Computed values

Ba₂SrSO₆ (#225) / GW (G₀W₀@PBE) / calculated E_g^dir: 5.712 eV
Si₂N₂O (#36) / HSE06 / calculated E_g^dir: 6.525 eV
WMoO6 (P21), -0.75% uniaxial strain along [010] / PW91 / calculated E_g^dir: 1.216 eV
rock-salt CsCl, at 1 GPa / GW (G₀W₀@PBE) / calculated E_g^dir: 7.631 eV; vs observed: CsCl (Pm-3m) at ambient pressure: band gap 8.3 eV